Within GGA-PBEsol, Zr2FeZn (P4/mmm) is found to have an atomic volume of 17 Å3/atom.

Within DFT-LDA, Bi3Rh4Zr4Sb (P-43m, no. 215) is found to have a CBM effective mass of 1.65 m₀.

Cs2PtS2 (Immm) was studied in MACE-MPA-0+D3(BJ) (machine-learned potential) (remark: without LO-TO splitting), where its highest phonon wavenumber at q = 0 (without LO–TO splitting) equals 327 1/cm.

BaRh2Sn (R-3m) was studied in PET-OMAD-S (machine-learned potential), where its lowest zone-center optical phonon frequency (negative if imaginary) equals 63.84 1/cm.

Within PET-MAD-S 1.6 (machine-learned potential), Cu3Ga2ScO6 (C2/m, no. 12) is found to have an isotropic shear modulus μ (Hill approximation) of 59.17 GPa, an isotropic Young's modulus in the Voigt–Reuss–Hill (VRH) scheme of 157.9 GPa, a highest Gamma-point phonon wavenumber of the calculated cell of 702.6 1/cm, a ΔE_mix vs. R-3m ScCuO2 and R-3m GaCuO2 of 26.69 meV/atom, a Poisson's ratio (Voigt–Reuss–Hill average) of 0.334 and a speed of sound (longitudinal, polycrystalline) of 6.476 km/s.

InAlRaBr6 (R3, no. 146) was studied in SOGGA (remark: doubtful: it includes the strain energy of another functional's geometry), where its ΔH_f equals -1.3 eV/atom.

Cd4PbSeTe4 (I4/mmm, no. 139) was studied in r2SCAN meta-GGA, where its ΔH_f equals -0.5 eV/atom.

Ag7In (Fm-3m) was studied in PET-MAD-S 1.6 (machine-learned potential), where its speed of sound (longitudinal, polycrystalline) equals 3.330 km/s, its transverse wave speed c_T in a polycrystalline solid equals 1.587 km/s and its Debye temperature (elastic) equals 202.9 K.

Within r2SCAN meta-GGA, ordered Mo0.75W0.25O3 (Cm, no. 8) is found to have a lowest zone-center optical phonon frequency (negative if imaginary) of -60.43 1/cm, an average high-frequency dielectric constant of 5.132 and a n_∞ (orientational average) of 2.265.

ordered CaMg1.5Zn0.5 (R-3m, no. 166) was studied in PET-OMAD-S (machine-learned potential), where its atomic volume equals 25 Å3/atom.

Within HSE06 hybrid DFT, Al3ZnSc2 (R-3m, no. 166) (-0.75% biaxial strain parallel to (0001)) (remark: without LO-TO splitting) is found to have a highest phonon wavenumber at q = 0 (without LO–TO splitting) of 453 1/cm.

Within r2SCAN meta-GGA, Na2In2OSe3 (C2) is found to have a static ε_r of 9.

Ga2In3P4Sb (R3m, no. 160) was studied in r2SCAN meta-GGA, where its lattice parameter along the a axis equals 4.131 Å, its c-axis length equals 51.18 Å, its crystallographic density D_x equals 4.804 g/cc, its mean nearest-neighbour (NN) spacing equals 2.481 Å, its minimum first-shell coordination distance d_min of Ga equals 2.370 Å and its maximum first-shell Ga–neighbour separation r_max equals 2.483 Å.

HfSnS4 (C2/m) was studied in rVV10 (remark: doubtful: it relaxed to a cell whose proportions differ from the given one's by over 8%), where its atomic volume equals 24 Å3/atom.

Within r²SCAN+rVV10, Hg4Si3GeTe4 (P3m1) is found to have a density of states N(E) averaged over approximately E_F ± 0.4 eV of 0.306 states/eV per atom, a highest Gamma-point phonon wavenumber of the calculated cell of 249.1 1/cm and a ΔE_mix vs. P3m1 HgGeTe and P3m1 HgSiTe of 0.087 meV/atom.

Within r2SCAN meta-GGA, Al4CuPt2 (P4/mmm, no. 123) is found to have a density of states N(E) averaged over approximately E_F ± 0.2 eV of 0.284 states/eV per atom.

Al3In4P6As (Cm, no. 8) (in the In4Al3P6Sb lattice) was studied in r²SCAN+D3(BJ)-ATM, where its computed energy band gap equals 1.7 eV.

AgZrGe2 (P4/nmm, no. 129) was studied in HSE06 hybrid DFT (remark: without LO-TO splitting), where its highest phonon wavenumber at q = 0 (without LO–TO splitting) equals 224 1/cm.

BiAuCa2 (Fm-3m, no. 225) (-2.25% biaxial strain parallel to (001)) was studied in GGA-PBEsol, where its atomic volume equals 25 Å3/atom.

delafossite silver gallium oxide (R-3m, no. 166) was studied in WC, where its strong-absorption onset (α = 10 μm⁻¹) equals 2.848 eV, its optical reflectivity at a wavelength of 589 nm equals 22.77 %, its RI at 589 nm equals 2.825, its k at 589 nm equals 0.015, its RI at 193 nm equals 1.319 and its k at 193 nm equals 0.676.

Within GGA-PBEsol, orthorhombic ZnGeN2 (Pna21) (+2% uniaxial strain along [100], other dimensions held) is found to have an energy relative to the unstrained structure of 4.433 meV/atom and a longitudinal stress in uniaxial tension (+) or compression (−) of 6.209 GPa.

LuGe2NbO8 (I-4, no. 82) was studied in r2SCAN meta-GGA (remark: doubtful), where its CBM effective mass equals 2.75 m₀.

Ga2TiHfZr8 (I4/mmm, no. 139) was studied in GGA-PBEsol, where its atomic volume equals 20 Å3/atom.

SnCu3 (P63/mmc, no. 194) (+1.5% shear deformation between [1-100] and [11-20]) was studied in r2SCAN meta-GGA, where its lowest zone-center optical phonon frequency (negative if imaginary) equals 85.57 1/cm.